the aqueous cleavage of the In-O bond of InF2(H2O)-OIn(OH)2(H2O) (a cluster model of In2O3) by water, 3 further explicit waters, in pure water, hydrolysis | ωB97M-V/C-PCM//B3LYP-D4 (remark: this method missed its lab check; includes the metal's uptake of water; the metal may hold too few waters; forms with a further bridge, which can be much lower, were left out) | Gibbs energy of the reactant complex relative to the separated reactants (25 °C): -78.4 kJ/mol | Gibbs energy of the transition state relative to the separated reactants (In-O breaks, 25 °C): -20.1 kJ/mol | Gibbs energy of the product complex relative to the separated reactants (25 °C): -52.1 kJ/mol
bare monoclinic HfO2(-111), reaction MoF6 → MoF5* + F* (dissociative adsorption), 1.31 nm² cell | r2SCAN+rVV10 (remark: a further reaction gives a lower product) | zero-point correction to the reaction energy (from the separated reactants to the product): 0.03 eV
the gas-phase dissociation TiCp2⁺ → TiCp + Cp⁺ | ωB97M-V//ωB97X-D3(BJ) (remark: not checked against measurements; a ground state's spin is unsure) | dissociation energy at 0 K: 7.35 eV
Cu [Fm-3m], freestanding 1.39 nm thick membrane with (110) surface orientation, made, 11 monolayers, 300 K, transport along [001] | PBEsol on rescaled r2SCAN geometries (remark: not checked against measurements) | ballistic conductance per width (Fermi level shifted by -0.2 eV): 17.5 G₀/nm | ballistic conductance per width (Fermi level shifted by -0.1 eV): 17.5 G₀/nm | ballistic conductance per width (Fermi level shifted by +0.1 eV): 17.6 G₀/nm | ballistic conductance per width (Fermi level shifted by +0.2 eV): 18.0 G₀/nm
clean (0001) facet of Ru, H2 adsorbed on a full inhibitor layer of trimethoxy(propyl)silane (bound by Si(nPr)(OMe)3 → SiC6H15O3* + ½ H2; 1.9 per nm²), in-plane cell area 1.57 nm² | optB88-vdW//r2SCAN+rVV10 (remark: r2SCAN+rVV10 missed its lab check on layers' densities and losses; the adsorbed molecule has a nearly broken bond; the reference surface relaxed to a lower form) | molecular adsorption energy (negative if bound): -0.16 eV
reaction Mo(OH)* + H* → Mo* + H2O* on Mo/N-terminated β-Mo2N(001) | harmonic transition-state theory on rev-vdW-DF2 (remark: this method missed its lab check on barriers; the saddle is only one stage's, and another may be higher; a much lower path may exist; DFT didn't follow the whole path) | log10 of the forward rate constant in s⁻¹ (200 °C, per site at unit coverages): -10.0 | log10 of the forward rate constant in s⁻¹ (300 °C, per site at unit coverages): -6.2 | log10 of the forward rate constant in s⁻¹ (400 °C, per site at unit coverages): -3.6 | log10 of the backward rate constant in s⁻¹ (300 °C, per site at unit coverages): 7.4
one In atom on free-standing graphene with a trivacancy | RPBE on r2SCAN+rVV10 geometries (remark: the same calculation in r2SCAN+rVV10 missed its lab check) | binding energy (at its deepest site, against the free atom, positive if bound): 1.24 eV | energy relative to the free atom (at the transition state for passing through): -1.47 eV | energy relative to an adatom on the pristine sheet (at its deepest site): -0.88 eV | energy relative to an adatom on the pristine sheet (at the transition state for passing through): -1.10 eV
(2×1)-reconstructed Si(100) carrying one H on every dimer atom, etch step (*Si)2(*SiH)SiH + CF2(g) → (*Si)(*SiH)SiH-CF2-*Si (CF2 inserting into the Si-Si back bond), 1.18 nm² slab cell | r2SCAN+rVV10 | Si-C distance at the transition state (a bond that the reaction forms, shorter of two): 2.03 Å | Si-C distance at the transition state (a bond that the reaction forms, longer of two): 2.66 Å | Si-Si distance at the transition state (a bond that the reaction breaks): 2.48 Å | lower bound on the transition state's imaginary frequency: 37 cm-1
a-InGaZnO4 (low density, 4.75 g/cc), O atom (bonded to 3 In; 3.18 Å from the defect) at interstitial H (charge +1; as a hydroxyl; nearest metals In at 2.8 Å, In at 2.8 Å, Ga at 2.8 Å, In at 2.9 Å and Ga at 2.9 Å) | HSE06 on r2SCAN geometries (remark: such values missed their lab check; a learned potential made the glass) | quadrupole coupling C_Q of ¹⁷O: 5.80 MHz
Σ5 (210) symmetric tilt grain boundary about the [001] axis in L12 Al3Sc, with Ru substituting for Al, solute coverage 2.68 atoms/nm² | PBEsol + Landauer transport (remark: the same calculation in r2SCAN missed its lab check on pure metals' clean boundaries; may not be converged) | specific resistance added to the clean boundary's: 0.99 fΩ m² | specific resistance: 2.47 fΩ m² | mean electron reflection probability: 58.9 % | Landauer conductance per area: 0.2380 ×10¹⁵ S/m²
Ta(CH3)3Cl* → Ta(CH3)3* + Cl* on the N-terminated ε-TaN(10-11) surface | rev-vdW-DF2 (remark: this method puts whole depositions too far uphill) | reaction energy (each species adsorbed separately): -0.53 eV
AlHBr2* on Mo(110) | detailed balance with unit sticking on RPBE//rev-vdW-DF2 (remark: the same calculation in rev-vdW-DF2 missed its lab check on binding energies; some starts fell apart, so it may be short-lived) | log10 of the desorption rate constant in s⁻¹ (200 °C): -3.2 | log10 of the desorption rate constant in s⁻¹ (300 °C): 0.3 | log10 of the desorption rate constant in s⁻¹ (400 °C): 2.7